Simulation summary

Compound; Space group; Functional; Remark; Separation of the closest pair of atoms [Å]
Sr₂LuNbO₆ double perovskite; -; hybrid DFT (HSE06); -; 1.985
CuMnBiSe₃; P2₁/m; DFT (r2SCAN); not the ground state; 2.437
Ta2RuPt; C2/m; DFT (r2SCAN); -; 2.709
LaCu₂F₆; C2/m; DFT (r2SCAN); -; 1.950
YSc₅S₆; C2/m; DFT (r2SCAN); -; 2.571
Ni₇Zn₃; C2/m; DFT-PBEsol; -; 2.435
GdCuS₂; P2₁/c; DFT-PBEsol; -; 2.273
Bi3GaO6; P21/c; DFT-PBEsol; -; 2.004
HfNi₂Te₃; C2/m; DFT (r2SCAN); -; 2.516
Sc₅HfN₄; C2/m; DFT (r2SCAN); -; 2.200
Ga₂Si₂O₇; P2₁/c; hybrid DFT (HSE06); -; 1.595
Ba₃Au₄Cu₂; C2/m; DFT (r2SCAN); -; 2.583